With ωB97M-V/SMD//B3LYP-D4, we obtain for the aqueous cleavage of the Ti-N bond of Ti(OOH)(OH)2-NHTi(OH)3 (a cluster model of titanium nitride in peroxide) by OH⁻ (microsolvated by 3 additional H2O, c(etchant) = 1 mol/L, bond hydrolysis) (remark: this method missed its lab check; the metal has fewer neighbors than in many solids, so may react far more easily than its film; the metal may hold too few waters; ωB97M-V's barriers on metals are below measured ones; forms with a further bridge, which can be much lower, were left out) a Gibbs free energy barrier at 25 °C (largest rise from the reactants or any preceding minimum) of 11.6 kJ mol⁻¹ and a per-bond log10 TST rate (rate in s⁻¹) for 1 M etchant at T = 25 °C of 10.8.
Calculations on the aqueous cleavage of the Ge-Si bond of GeH(SiH3)(OH)-SiH3 (a cluster model of SiGe) by water (3 further explicit waters, in pure water, direct path with no adduct) with ωB97M-V/SMD//B3LYP-D4 (remark: this method missed its lab check; ωB97M-V's barriers for Ge and SiGe are far above those from measured etch rates) yield a Gibbs free energy barrier at 25 °C (largest rise from the reactants or any preceding minimum) of 166.6 kJ mol⁻¹ and a decadic logarithm of the Eyring–Polanyi rate per bond in s⁻¹ at 25 °C in neat water of -16.4.